| Crystal | Symmetry | Functional | Remark | Mixing energy relative to CuZr2 and CuHf2 in the C2/m structure [meV/atom] |
|---|---|---|---|---|
| monoclinic intermetallic Cu2HfZr3 | Cm | DFT-r2SCAN | doubtful: it includes the strain energy of another functional's geometry | 3.955 |